Simulation summary

We ran r2SCAN meta-GGA on ZrNiAu (I4mm) and found that its density is 11.61 g/cm³, its energy above competing phases is 39 meV/atom, its cohesive energy is 5.09 eV/atom and its states at Fermi level is 0.39 per eV per atom.